Calculated properties

HSE06@PBE predicts that a (100) slab of o-hafnium(IV) oxide in #29 (5.3 Å film) has a computed bandgap energy of 5.89 eV. In the lab, bulk HfO2 (monoclinic, P21/c) shows a band gap of 5.7 eV.